Computed values

hexagonal La2O3, C_O center, charge 0, spin 1, on the O site with 6 La at a mean 2.73 Å, about C2h symmetry, nucleus: La with 6 O at 2.34 to 2.76 Å and 1 C at 2.79 Å, 2.79 Å from the atom with the most spin, mean of 4 alike by DFT-HSE06 (remark: the isotropic part lacks core polarization) -> ¹³⁹La A-tensor principal component (smallest in magnitude) 32.3 MHz, middle eigenvalue of the ¹³⁹La hyperfine interaction tensor (ordered by absolute value) 35.1 MHz, lanthanum-139 principal hyperfine constant Azz (largest in magnitude) 74.4 MHz